Calculated properties

orthorhombic Sr2LaNbN4 (space group Pmn21), neutral strontium self-interstitial, supercell size: 32 atoms
functional: HSE
computed largest eigenvalue gap in the neighborhood of the Fermi level: 1.844 eV
computed E_gap (HOMO-LUMO): 0.149 eV
net spin magnetisation per cell: 2 μB
highest spin moment of any atom: 0.042 μB